{"compound": "CH₃CH(CH₂)CH₃ transfer from adsorbed CpAl(CH₃CH(CH₂)CH₃)2 to the Al/Ru-terminated RuAl(110) surface to leave adsorbed CpAl(CH₃CH(CH₂)CH₃)", "method": "r²SCAN+rVV10//rev-vdW-DF2", "remark": "the same calculation in rev-vdW-DF2 missed its lab check; an adsorbate's ring lies on the surface, and has nearly left its metal; the barrier may be too low, as DFT didn't follow the whole path; the slab's lower magnetic state isn't used", "activation barrier from the adsorbed reactant [eV]": 0.70}
{"compound": "reaction Ni(iPr-amd)2* → Ni(iPr-amd)* + iPr-amd* on Al/Ni-terminated NiAl(110) precovered with 8.5 H per nm²", "system": "1.64 nm² cell, iPr-amd: N,N'-diisopropylacetamidinate", "method": "optB88-vdW//rev-vdW-DF2", "remark": "the same calculation in rev-vdW-DF2 missed its lab check on clean surfaces' barriers; the barrier may be far too high, as the path may not begin at the reactant's lowest pose; the surface itself rearranges; DFT didn't follow the whole path", "activation barrier from the adsorbed reactant [eV]": 0.52}
{"compound": "cyclo[CCCHCH(O)CHCH]* → cyclo[CCCHCCH(O)CH]* + H* on Ir(100)", "method": "r²SCAN+rVV10//rev-vdW-DF2", "remark": "the same calculation in rev-vdW-DF2 missed its lab check", "activation barrier from the adsorbed reactant [eV]": 1.46}
{"compound": "reaction Ru(C2H5)Cp(CO)2* → Ru(cyclo[CCHCHCHCH])(C2H5)(CO)2* + H* on Ru(0001) precovered with 7.5 NH per nm²", "system": "slab area 1.59 × 10⁻¹⁴ cm² per cell", "method": "rev-vdW-DF2", "remark": "this method missed its lab check on clean surfaces' barriers; the layer has a lower arrangement that the search missed", "activation barrier from the adsorbed reactant [eV]": 0.51, "energy of the transition state relative to the gas-phase reactant [eV]": -1.48, "energy of the transition state less that on the clean surface, both relative to the gas [eV]": 1.15}
{"compound": "loss of one F atom from adsorbed MoF₅ to the Mo(110) surface, leaving MoF₄* and F*, at a CO precoverage of 10.7 per nm²", "system": "slab area 1.12 × 10⁻¹⁴ cm² per cell", "method": "optB88-vdW//rev-vdW-DF2", "remark": "the same calculation in rev-vdW-DF2 missed its lab check on clean surfaces' barriers", "activation barrier from the adsorbed reactant [eV]": 0.21}
{"compound": "HfNBr₃* dissociation to HfNBr₂* + Br* on the HfN(100) surface exposing both Hf and N", "method": "r²SCAN+rVV10//rev-vdW-DF2", "remark": "the same calculation in rev-vdW-DF2 missed its lab check", "activation barrier from the adsorbed reactant [eV]": 0.53}
{"compound": "adsorbed SiH₂I₂ → adsorbed SiHI₂ + adsorbed H on Co/Si-terminated CoSi(100) bearing 1.3 iPr-amd ligands per nm²", "system": "1.56 nm² cell, iPr-amd: N,N'-diisopropylacetamidinate", "method": "optB88-vdW//rev-vdW-DF2", "remark": "the same calculation in rev-vdW-DF2 missed its lab check on clean surfaces' barriers", "activation barrier from the adsorbed reactant [eV]": 0.22, "energy of the transition state relative to the gas-phase reactant [eV]": -1.87}
{"compound": "reaction Cu(iPr-amd)* → Cu(CH3CH(CH2)NC(CH3)NCH(CH3)CH3)* + H* on Al-terminated θ-CuAl2(001) precovered with 5.5 C2H5 per nm²", "system": "1.83 nm² cell, iPr-amd: N,N'-diisopropylacetamidinate", "method": "r²SCAN+rVV10//rev-vdW-DF2", "remark": "the same calculation in rev-vdW-DF2 missed its lab check on clean surfaces' barriers; the surface itself rearranges; the layer rearranges into a higher form than its reference, and a lower one may exist; an adsorbed state may be short-lived", "activation barrier from the adsorbed reactant [eV]": 1.90}